With DFT (r2SCAN), we obtain for hexagonal ScHfSnC in P63mc a bulk modulus K of 122 GPa.